Computed values

Task: estimate the RPBE//rev-vdW-DF2 result for the reaction Al(MeCp)I* → AlI* + (MeCp)* on Al/Sc-terminated Al3Sc(111) (remark: this method puts whole depositions too far uphill; an adsorbate has partly split).
Answer: energy of reaction with all species adsorbed separately -0.43 eV

Task: estimate the r2SCAN+rVV10 result for w-AlN:Sc with Sc at 16.7% of cation sites ((0001) film at +3% biaxial strain, one quasi-random Al40Sc8N48 cell) (remark: not checked against measurements).
Answer: clamped static relative permittivity perpendicular to the c axis 9.13 and ε33^S (static) 12.54

Q: What does PBEsol on rescaled r2SCAN geometries give for a freestanding 4.12-nm-thick (0001)-oriented thin film of CW (P-6m2) (29 atomic layers, both faces W-terminated, 300 K, current along [1-100]) (remark: not checked against measurements)?
A: The width-normalised ballistic conductance for a chemical potential shift of -0.2 eV is 22.3 G₀/nm, the width-normalised ballistic conductance for a chemical potential shift of -0.1 eV is 19.7 G₀/nm, the width-normalised ballistic conductance for a chemical potential shift of +0.1 eV is 15.8 G₀/nm and the width-normalised ballistic conductance for a chemical potential shift of +0.2 eV is 13.6 G₀/nm.

Task: estimate the ωB97M-V//r2SCAN+rVV10 with a CCSD(T) cluster correction result for the reaction O-H* + SiH4 → O-SiH3* + H2 on amorphous Si2N2O with 1.7 NH2, 3.4 OH and 3.4 NH per nm² (1.18 nm² cell) (remark: r2SCAN+rVV10 missed its lab check on barriers; its edge-sharing tetrahedra may be unusually reactive; one patch of a glass that a learned potential made; the slab has a lower form).
Answer: apparent barrier (transition state vs. separated reactants) 1.28 eV

Task: estimate the rev-vdW-DF2 result for TaBr5 adsorbed on Si-terminated TaSi2(10-12) (remark: some starts fell apart, so it may be short-lived).
Answer: shortest Ta–Si bond length between adsorbate and surface 2.55 Å, shortest bond from adsorbate Ta to surface Ta 3.37 Å, shortest Br–Si bond length between adsorbate and surface 2.38 Å, shortest Br–Ta bond length between adsorbate and surface 2.65 Å and longest Ta-Br bond length in the adsorbate 2.87 Å

Q: What does rev-vdW-DF2 on r2SCAN+rVV10 geometries give for single Li atom on free-standing monolayer 1H-WS2 with one S of the top layer substituted by O (remark: the same calculation in r2SCAN+rVV10 missed its lab check)?
A: The adsorption energy at the most stable site, relative to the isolated atom (positive = bound) is 1.67 eV, the saddle-point energy for passing through, measured from the free-atom limit is 3.80 eV, the relative energy of the deepest site (zero: adatom on pristine sheet) is -0.38 eV and the energy at the through-sheet saddle point with respect to an adatom on the defect-free sheet is 5.09 eV.

Q: What does DFT-HSE06 give for a vacancy of O next to a vacancy of O in monoclinic HfO2 (P21/c) (charge +1, spin 1/2, on the O site with 4 Hf at a mean 2.20 Å and the O site with 3 Hf at a mean 2.08 Å, about C1 symmetry, nucleus: Hf with 6 O at 2.03 to 2.23 Å, 5.19 Å from the atom with the most spin) (remark: hardly checked against measurements for such a metal; the orbital term is left out, and may be large; the isotropic part lacks core polarization)?
A: The ¹⁷⁷Hf isotropic hyperfine parameter a_iso is 12.3 MHz and the b(¹⁷⁷Hf) in A∥ = a + 2b is 1.77 MHz.

Task: estimate the optB88-vdW//rev-vdW-DF2 result for Ru(10-15): N2* → 2 N* (remark: not checked against measurements).
Answer: energy of reaction with all species adsorbed separately -1.29 eV

Task: estimate the r2SCAN+rVV10 result for 1H-MoS2 monolayer, free-standing, with one top-side S point vacancy and one Rh atom (where it lands from above, in a periodic sheet of 80 atoms).
Answer: E_HOMO − E_vac (atom side) -5.70 eV and bottom empty electronic level, measured from the vacuum level on the side where the atom sits -5.10 eV

Q: What does DFT-HSE06 give for a Si atom (bonded to 1 O at 1.67 Å, 2 Si at 2.38 to 2.50 Å and 1 Ge at 2.46 Å; 1.3 Å from the defect's centre; 0.2 Å into the Si0.75Ge0.25 from the Si0.75Ge0.25/SiO2 interface at the channel's upper face) at an O vacancy (charge 0; at the Si0.75Ge0.25/SiO2 interface at the channel's upper face) in a stack of HfO2 with an interfacial layer of SiO2 on Si0.75Ge0.25(001) strained to match silicon (remark: one small model of the interface; the alloy is an ordered stand-in)?
A: The ground-state intrinsic atomic orbital (IAO) charge on the silicon atom is 0.57 e.

Q: What does r2SCAN+rVV10 give for wurtzite AlN ((0001) film at -2% biaxial strain)?
A: The volume/cation is 20.13 Å^3, the c/a ratio is 1.652, the mean internal coordinate u is 0.3762 and the mean of the two in-plane normal stresses (positive in tension) is -10.6 GPa.

Q: What does PBE0-D3(BJ)//ωB97X-D3(BJ) give for gaseous GaMe(AsH3) (name: (arsine)(methyl)gallium) (remark: not checked against measurements; more diffuse functions might bind the anion more; the ion is at best metastable)?
A: The adiabatic EA is 0.15 eV and the vertical detachment energy of the anion is 0.26 eV.